We ran r²SCAN on an H atom (neighbours Zn at 1.69 Å (which has 4 O), In at 1.78 Å (4 O); nearest O at 2.60 and 2.62 Å) at an O vacancy holding one H (charge 0; as H on metal; the missing O was bonded to 2 In, 1 Ga and 1 Zn; nearest metals In at 2.1 Å, Zn at 2.2 Å, In at 2.3 Å, Ga at 3.2 Å and Ga at 3.4 Å) in amorphous InGaZnO4 (cooled at 270 K/ps) (remark: a learned potential made the glass; it may ionize in a larger cell; this form is never the stable one in HSE06) and found that its s-like net spin within the atom's PAW radius is 0.013 electrons.